BaCa4O5 [C2/m]
functional: r2SCAN+D4
hole mass (harmonic mean over directions): 1.070 m_e